Simulation summary

crystal, space group, method, remark, result
Pd5AlI2, I4/mmm, "r²SCAN, for the best-conducting or the mean polarisation", -, ħω_p of the lowest plasmon (most conductive polarisation or polarisation average) 15.22 eV
CaHI, P4/nmm, r²SCAN+rVV10, -, net spin moment 0.0 μB/atom
MoNaO6Ta, R3, r2SCAN meta-GGA, -, calculated VBM–CBM gap 2.3 eV
BePd2Si, Fm-3m, "r²SCAN, from the Fermi surface", -, average Drude plasma frequency 8.16 eV
AgBr4Na3, Pm-3m, r²SCAN+rVV10, -, crystal density 4.14 g/cc; energy above the convex hull of competing phases 6 meV atom⁻¹; atomization energy per atom 3.02 eV atom⁻¹
AlBaNbO6Pb, F-43m, r2SCAN meta-GGA, -, net spin moment 0.0 μB/atom
Na2(BF4)(BH4), P-42m, HSE06 hybrid DFT, -, calculated VBM–CBM gap 7.5 eV
PrCu2In, Fm-3m, r2SCAN meta-GGA, 4f levels left out, calculated VBM–CBM gap 0.0 eV
BF6K2Na, Fm-3m, HSE06 hybrid DFT, without LO-TO splitting, highest optical phonon frequency at Γ 608 cm^-1
CaCuGa3, I4mm, r2SCAN meta-GGA, -, crystal density 5.67 g/cc; energy above the convex hull of competing phases -7 meV atom⁻¹; atomization energy per atom 3.33 eV atom⁻¹; total density of states (TDOS) at E_F 0.31 per eV per atom
NiAs-type PtSn, -, DFT (PBEsol), -, ρ_max/ρ_min over crystal directions 2.29; smallest principal value of the phonon-limited resistivity tensor at 300 K 6.24 μΩ-cm; 300 K nanowire resistivity for a square cross section 8 nm on a side 16.1 μΩ-cm; Drude relaxation time at 300 K 12.0 fs; Drude plasma frequency ω_p from PBEsol 7.29 eV; ρ_ph(77 K) from Ziman's resistivity formula 1.59 μΩ-cm
Li4Mg2GaAl, P-4m2, DFT (PBEsol), -, smallest principal value of the phonon-limited resistivity tensor at 300 K 8.78 μΩ-cm; ρ_max/ρ_min over crystal directions 1.16; 300 K nanowire resistivity for a square cross section 8 nm on a side 22.8 μΩ-cm; weight resistivity due to phonon scattering (T = 300 K) 18.7 μΩ cm g/cm³